Calculated properties

r²SCAN predicts that a Ga dangling bond back-bonded to three N atoms near the interface of Si3N4 on the polar faces of Al0.25Ga0.75N (0.6 Å into the Al0.25Ga0.75N from interface 1, the metal face, (0001), of Al0.25Ga0.75N against Si3N4) (remark: one site in one model; a metastable level in HSE06; the same calculation in HSE06 failed its lab check on Si and SiC) has an ε(+1/0) − E_VBM, Al0.25Ga0.75N of 2.19 eV. HISS predicts that O-vacancy defect near the interface between Al2O3 and Al0.25Ga0.75N(0001) (2.9 Å into the amorphous Al2O3 from interface 2, the N face, (000-1), of Al0.25Ga0.75N against Al2O3, at a site bonded to 3 Al) (remark: one site in one model; includes a wider rearrangement of the stack; a lower structure may be missing; the same calculation in HSE06 missed its lab check) has an ε(+2/0) − E_VBM, Al0.25Ga0.75N of 2.38 eV. HISS gives an Ga3≡N• dangling bond near the SiO2/polar Al0.25Ga0.75N interfaces (1.1 Å into the Al0.25Ga0.75N from interface 2, the N face, (000-1), of Al0.25Ga0.75N against SiO2) (remark: one site in one model; the same calculation in HSE06 failed its lab check on Si and SiC) an ε(0/-1) − E_VBM, Al0.25Ga0.75N of 2.39 eV. HSE06 predicts that an N vacancy near the interface of Al0.25Ga0.75N strained in-plane to the GaN(0001) lattice (3.6 Å into the GaN from interface 2, the N face, (000-1), of GaN against Al0.25Ga0.75N, at a site bonded to 4 Ga) (remark: one site in one model; this method missed its lab check) has an ε(+1/0) − E_VBM, Al0.25Ga0.75N of 3.26 eV, a thermodynamic transition level (+1/0), energy below the conduction band edge of Al0.25Ga0.75N of 0.46 eV, an ε(0/-1) − E_VBM, GaN of 3.15 eV, a thermodynamic transition level (0/-1), energy below the conduction band edge of GaN of 0.06 eV, an ε(0/-1) − E_VBM, Al0.25Ga0.75N of 3.33 eV and a thermodynamic transition level (0/-1), energy below the conduction band edge of Al0.25Ga0.75N of 0.39 eV.